Simulation summary

With PET-MAD-S 1.6 (machine-learned potential), we obtain for aluminum selenide (Al2Se5) in I4/m (-2% uniaxial strain along [100]) a strain-induced change in total energy of 1.689 meV atom⁻¹ and an axial stress under uniaxial loading (tensile positive) of -1.074 GPa.

With DFT (PBEsol), we obtain for MgB2GeO6 in R-3 (+1.5% biaxial strain in the (11-20) plane) a strain-induced change in total energy of 3.889 meV atom⁻¹ and an average in-plane stress (tensile positive) of 4.600 GPa.

Calculations on full-Heusler Co2MnGa (-1% biaxial strain in the (111) plane) with HSE06 hybrid DFT (remark: doubtful) yield a strain-induced change in total energy of 2.267 meV atom⁻¹ and an average in-plane stress (tensile positive) of -2.716 GPa.

Calculations on magnesium silicide (Mg2Si) in Fm-3m (-1% uniaxial strain along [111]) with vdW-DF-C09 yield a strain-induced change in total energy of 0.754 meV atom⁻¹ and an axial stress under uniaxial loading (tensile positive) of -1.115 GPa.

With DFT (PBEsol), we obtain for lithium cadmium tin sulfide (Li2CdSnS4) in I-42m (+3% biaxial strain in the (001) plane, other dimensions held) a strain-induced change in total energy of 11.63 meV atom⁻¹ and an average in-plane stress (tensile positive) of 2.632 GPa.

Calculations on wurtzite ZnS (-2.4% uniaxial strain along [11-20]) with r2SCAN meta-GGA yield a strain-induced change in total energy of 3.534 meV atom⁻¹ and an axial stress under uniaxial loading (tensile positive) of -2.386 GPa.

With DFT-LDA, we obtain for cadmium mercury zinc selenide (Cd2Hg2ZnSe5) in R3m (+2.4% biaxial strain in the (10-10) plane, other dimensions held) a strain-induced change in total energy of 12.57 meV atom⁻¹ and an average in-plane stress (tensile positive) of 2.967 GPa.

With r²SCAN+rVV10, we obtain for tin cadmium telluride (SnCdTe2) in P3m1 (+3% biaxial strain in the (0001) plane, other dimensions held) a strain-induced change in total energy of 13.60 meV atom⁻¹ and an average in-plane stress (tensile positive) of 1.902 GPa.